Simulation summary

Crystal & Symmetry & Case & Theory & Remark & Result \\
\hline
amorphous In-Ga-O with In:Ga = 1:5 & - & Ga atom (with a share of the trapped electrons; neighbours O at 1.85, 1.89 and 1.91 Å; nearest metal Ga at 2.39 Å; 1.63 Å from the defect) at an O vacancy holding one H (charge -1; as H on metal; the missing O was bonded to 1 In and 2 Ga; nearest metals Ga at 1.4 Å, Ga at 1.6 Å, In at 2.4 Å, Ga at 2.9 Å and Ga at 3.4 Å) & LAK ΔSCF on r2SCAN geometries & not checked against measurements; a learned potential made the glass; metals trap two of the electrons, and in HSE06 such forms are almost never as stable as charge +1; without the cell's charged background, about 0.2 eV higher per unit of positive charge & Ga 2p binding energy relative to the average for gallium in the defect-free film -0.71 eV \\
reactant complex of the gas-phase abstraction W((CH3)3CN)2(N(CH3)2)2 + OH → W((CH3)3CN)2(CH3NCH2)(N(CH3)2) + H2O & - & doublet & ωB97X-D3(BJ) & - & C–H distance (bond broken in the reaction) 1.11 angstrom; Mayer bond order of the reaction's scissile C–H bond 0.91; r_O–H (bond formed during the reaction) 2.80 angstrom; Mayer bond order of the O–H bond formed in the reaction 0.00 \\
corundum (alumina) & - & Sc atom occupying an Al lattice site (Sc$_{Al}$), in its lowest form at each charge & DD-r2SCAN & the supercell may bias an open shell's anisotropy; not checked against measurements & lowest principal value of the force dipole tensor at defect charge q = +1, Fermi level at the top of the valence band (positive when it dilates the crystal) 13.4 eV; P$_2$ (principal elastic dipole components ordered P$_1$ ≤ P$_2$ ≤ P$_3$, positive = expansive), q = +1, E$_F$ = E$_{VBM}$ 15.6 eV; largest elastic dipole eigenvalue at charge +1, Fermi energy at the valence-band maximum (positive if the lattice expands) 21.1 eV \\
hydroxyl-covered monoclinic HfO$_2$(001) with 7.6 bridged OH groups per nm² & - & band of the Mo-O stretch of O bonded to Mo (one mode per cell) at the reacting site after the step O-H* + O-MoO2Cl* → (O)2MoO2* + HCl (earlier: MoO2Cl2 binds at O-H and loses Cl as HCl), 1.1 nm² cell & rev-vdW-DF2 & such values missed their lab check in r2SCAN+rVV10; the product may have lower forms & harmonic vibrational wavenumber ν̃ 986 1/cm \\
one Br atom on free-standing monolayer 1H-MoS2 with two S vacancies, one in each face and as close as they can be & - & at the transition state for passing through & RPBE-D3(0) on r2SCAN+rVV10 geometries & bonds of the sheet break open; new bonds form within the sheet & net magnetic moment 1 μ_B \\
2×1 reconstruction of the clean Ge(001) surface & - & reaction SiH3CH3(g) → SiH2CH3* + H* (dissociative adsorption; SiH2CH3 goes to the P atom and H to the Ge atom) at the two atoms of one dimer (bare Ge and bare P), 2.56 nm² cell & r2SCAN+rVV10 & - & d(Si–P) at the TS (bond formed) 2.61 angstrom; d(H–Ge) at the TS (bond formed) 1.67 angstrom; TS bond length of the Si–H bond that is cleaved 1.76 angstrom; lower bound on the size of the imaginary frequency along the reaction coordinate at the TS 178 1/cm \\
dissociation of adsorbed SiH$_2$I$_2$ into adsorbed SiHI$_2$ and adsorbed H on the Si-terminated (011) surface of IrSi (b < a < c setting) precovered with 5.1 F per nm² & - & 1.57 nm² cell & harmonic transition-state theory on r2SCAN+rVV10//rev-vdW-DF2 & the same calculation in rev-vdW-DF2 missed its lab check on clean surfaces' barriers; any barrier to entering the layer is left out; the saddle is mainly another motion than the bond's breaking & common logarithm of the reaction probability per surface collision from the gas phase at 300 °C, layer blocking not included 0.0 \\
(110) facet of NiF$_2$ & - & reaction Ni* + 2 F* + HBr(g) → Ni vacancy + NiFBr(g) + HF(g) at a top Ni atom (originally bonded to 5 F), 1.20 nm² cell & ωB97M-V//r2SCAN+rVV10 & r2SCAN+rVV10 missed its lab check on which materials etch & net reaction energy per atom removed 4.95 eV \\
bixbyite yttrium oxide & - & F-vacancy pair (F$_{O}$–V$_{O}$), charge 0, spin 1/2, about C1 symmetry, nucleus: Y with 4 O at 2.22 to 2.35 Å and 1 F at 2.58 Å, with the most spin & DD-PBE0 on HSE06 geometries & hardly checked against measurements for such a metal; the orbital term is left out, and may be large; the isotropic part lacks core polarization & isotropic HFCC of ⁸⁹Y -39.2 MHz; ⁸⁹Y uniaxial hyperfine constant (A∥ − a$_{iso}$)/2 -4.55 MHz \\
CH$_3$CH(CH$_2$)CH$_3$_ads → CH$_3$C(CH$_2$)CH$_3$_ads + H_ads on aluminum-terminated Ni$_2$Al$_3$(10-11) & - & - & RPBE//rev-vdW-DF2 & the barrier may be too low, as DFT didn't follow the whole path & intrinsic activation energy of the surface step, from the adsorbed reactant 0.94 eV \\
α-cristobalite SiO2(101) with 4.9 single silanols per nm² & - & band of the bend of OH bonded to Hf (mixed with the torsion of OH bonded to Si; one mode per cell) at the reacting site after the step Hf-O-H* + TiCl4 → Hf-O-TiCl3* + HCl (earlier: HfCl4 binds at O-H and loses Cl as HCl, then H2O replaces the grafted group's Cl with OH, releasing HCl (three times)), 1.6 nm² cell & r2SCAN+rVV10 & not checked against measurements; the product may have lower forms & out-of-plane IR intensity per cell 6.1 km/mol \\
F on N's site with added H near the interface of SiO2 on the polar faces of GaN & - & 3.2 Å into the GaN from interface 1, the Ga face, (0001), of GaN against SiO2 & HSE06 & one site in one model; its depth differs with its charge & M$_{tot}$ (spin) for charge state +2 1 μ_B; Hirshfeld spin population of the most spin-polarized atom, Ga, charge state +2 0.32 μ_B \\
oxygen vacancy in amorphous mixed In–Nb oxide, metal ratio In:Nb = 5:1 & - & - & HISS & a learned potential made the glass; not checked against measurements; single trapped electrons weren't searched, and may be lower in hybrids; at some sites another trap is over 1 eV lower & site-to-site standard deviation of the ε(+2/0) charge-transition level, both charge states at the same site 0.33 eV \\
diniobium nitride & P-31m & In atom occupying a Nb lattice site (In$_{Nb}$), rich limits set by the pure elements or spontaneous vacancies, ignoring other compounds & optB86b-vdW on r2SCAN geometries & not checked against measurements & defect formation energy of dissolved In, Nb-rich chemical potentials, bulk In reference 3.01 eV; defect formation energy of dissolved In, N-rich chemical potentials, bulk In reference 1.43 eV \\
AlN(10-10) fully covered with Al–NH$_2$ and N–H groups (one adsorbate per top-layer Al or N) & - & band of the Si-N stretch of NH bonded to Al and Si (mixed with the skeletal bend at Si bonded to three C and N; one mode per cell) at the reacting site after the step N-H* + SiMe3(NMe2) → N-SiMe3* + HNMe2, 0.9 nm² cell & rev-vdW-DF2 & the product may have lower forms & average length of the stretching bonds 1.750 angstrom \\
the reaction HCHO* → HCO* + H* on Ir(111) precovered with 1.9 (Cp) per nm² & - & 1.61 nm² cell & RPBE//rev-vdW-DF2 & not checked against measurements; the layer has a lower arrangement that the search missed & energy change of the surface reaction, each species adsorbed on its own -0.64 eV \\